Calculations on B on Si's site next to interstitial Ni in diamond cubic Si (space group Fd-3m) (charge 0, spin 1/2, about Cs symmetry, nucleus: Si with 4 Si at 2.35 to 2.38 Å, 4.4 Å from the atom with the most spin, mean of 2 alike) with r2SCAN on HSE06 geometries (remark: another electronic state than HSE06's; the isotropic part lacks core polarization) yield an A_iso(²⁹Si) of 1.38 MHz and an anisotropic part b of the silicon-29 hyperfine interaction (where A∥ = a + 2b) of 0.20 MHz.
Calculations on C on Si's site next to O on C's site in 4H-SiC (space group P63mc) (4H polytype, charge +1, spin 1/2, on the hexagonal site of C and the quasi-cubic site of Si, about Cs symmetry, nucleus: Si with 4 C at 1.88 to 1.91 Å, 2.68 Å from the atom with the most spin) with r2SCAN on HSE06 geometries (remark: the isotropic part lacks core polarization) yield an A_iso(²⁹Si) of -61.2 MHz and an anisotropic part b of the silicon-29 hyperfine interaction (where A∥ = a + 2b) of -4.27 MHz.